First-principles data

At the DFT-HSE06 level, the Mn-Ca pair (Mn_Ga–Ca_Ga) in α-GaN (charge +1, spin 1, about Cs symmetry, nucleus: Ga with 4 N at 1.92 to 2.03 Å, 3.2 Å from the atom with the most spin, mean of 2 alike) shows a ⁶⁹Ga nuclear quadrupole coupling eQV_zz/h of 25.9 MHz, a nuclear quadrupole coupling asymmetry η of 0.18, a Voronoi atomic spin population ρ of 0.008 electrons, a N_s↑ − N_s↓ in the atom's PAW sphere of 0.003 electrons and a p contribution to the site's PAW-sphere spin magnetisation of 0.006 electrons.